DFT results

La3Si2C2 (I4/mmm), (100) surface, 7.6 Å film / r2SCAN / mean distance to the nearest neighbour 2.176 Å / distance between the film's outermost nuclei 5.865 Å / shortest distance between two atoms 1.742 Å
(110) intermetallic Nb4VMn5 surface (P4/mmm), thickness t = 8.5 Å / r2SCAN (remark: doubtful) / mean distance to the nearest neighbour 2.590 Å / distance between the film's outermost nuclei 6.940 Å / shortest distance between two atoms 2.520 Å
(100) NbCs2Cl4I2 surface (I4/mmm), thickness t = 11.6 Å / r2SCAN / mean distance to the nearest neighbour 2.795 Å / distance between the film's outermost nuclei 11.16 Å / shortest distance between two atoms 2.391 Å
(101) intermetallic Ta5RhPt4 surface (P4/mmm), thickness t = 8.3 Å / r2SCAN / mean distance to the nearest neighbour 2.721 Å / distance between the film's outermost nuclei 7.720 Å / shortest distance between two atoms 2.624 Å